With HSE06, we obtain for the (001) surface of ZrTiSb2 (space group P21) (11.0 Å film) a work function of 3.96 eV.

Calculations on the (11-20) facet of Cr2NbMoN4 (space group P3m1) (film 4.2 angstroms in thickness) with PBEsol yield a work function of 4.04 eV.